## tetragonal MgMnSi (No. 129), uniaxially strained by +2.4% along [001], zero transverse strain
DFT (LDA) results
net spin moment: 0.63 μB per atom

## SrCa2Ni9 (R-3m)
DFT-PBEsol results
net spin moment: 0.20 μB per atom

## orthorhombic Cr₂ZrTi₂CN₄ (No. 44)
DFT-r2SCAN results
net spin moment: 0.50 μB per atom

## trigonal RuCo₂NiAl₂ (No. 156), 7.5 GPa
DFT-PBEsol results
net spin moment: 0.27 μB per atom

## hexagonal FePdS₂ (No. 187), uniaxially strained by -3% along [0001], zero transverse strain
DFT-HSE06 results
net spin moment: 0.68 μB per atom

## Ti4Co8Sn3Si (R-3m), on the lattice of Mn4Co8Sn3Si
DFT-r2SCAN results
net spin moment: 0.50 μB per atom

## monoclinic Cr₃AgSe₈ (No. 12)
TASK results
net spin moment: 0.31 μB per atom

## fcc NpH₂, +0.8% equibiaxial strain in (001)
DFT-HSE06 results
remark: not the ground state
net spin moment: 1.18 μB per atom

## tetragonal FePt₂Ga (No. 139)
WC results
net spin moment: 0.83 μB per atom

## CrOs3Al2 (Cmmm)
SOGGA11 results
net spin moment: 0.00 μB per atom

## monoclinic CoAg₄Al₃ (No. 6), at the lattice parameters of CoAg₄Cu₃
DFT-HSE06 results
net spin moment: 0.00 μB per atom

## rhombohedral Sc₂MoS (No. 166)
DFT (LDA) results
net spin moment: 0.00 μB per atom

## Cr2PdTe6 (P-31m), at 4 GPa
DFT (LDA) results
net spin moment: 0.54 μB per atom

## monoclinic Ag₂Sb₂MnSe₆ (No. 12)
DFT-r2SCAN results
net spin moment: 0.38 μB per atom

## trigonal TaOsAgO₆ (No. 149), under biaxial strain of +2% in the (0001) plane, other dimensions fixed
DFT-HSE06 results
net spin moment: 0.22 μB per atom

## C12H20CoN2O12 (C2/m), at 1 GPa
rVV10 results
net spin moment: 0.06 μB per atom

## B19 TiAu, 10 GPa
OFR2 results
remark: doubtful
net spin moment: 0.49 μB per atom

## hexagonal Ti₃Pd₂PtIn₃ (No. 189)
DFT-r2SCAN results
net spin moment: 0.25 μB per atom

## MnMo (P4/nmm), on the lattice of MnCr
PBEsol+SOC results
net spin moment: 0.37 μB per atom

## trigonal ordered VPtSe₂.₅Te₁.₅ (No. 156)
DFT (LDA) results
net spin moment: 0.23 μB per atom

## monoclinic Co₂Ni₂IrAl₅ (No. 10)
DFT (LDA) results
net spin moment: 0.00 μB per atom

## cubic TiCo₅ (No. 216), at the lattice parameters of HfCo₅
DFT-PBEsol results
remark: doubtful
net spin moment: 1.10 μB per atom

## cubic GdO₂ (No. 225)
PBEsol+U results
net spin moment: 2.00 μB per atom

## orthorhombic CrPSiO (No. 26)
DFT-PBEsol results
remark: not the ground state
net spin moment: 1.09 μB per atom

## tetragonal Co₅CuAl₄ (No. 123), 2.5 GPa
rVV10 results
net spin moment: 0.07 μB per atom

## trigonal Sn₃Mn₃Se₂Te₄ (No. 156)
DFT-PBEsol results
net spin moment: 1.16 μB per atom

## cubic MnPtCoAl (No. 216)
DFT (LDA) results
net spin moment: 1.24 μB per atom

## orthorhombic Eu₂BiSb₂ (No. 71), uniaxial strain ∥ [010]: +2%
PBEsol+U+SOC results
net spin moment: 2.79 μB per atom

## cubic Ta₃VMn₄Co₈ (No. 221)
optB86b-vdW results
net spin moment: 1.45 μB per atom

## cubic Fe₃As (No. 221)
DFT-r2SCAN results
net spin moment: 2.14 μB per atom

## triclinic CuS₂O₇ (No. 2), 3 GPa
LDA+U results
net spin moment: 0.00 μB per atom

## tetragonal TaMn₂Ga (No. 123)
rMS-RPBEl results
net spin moment: 0.55 μB per atom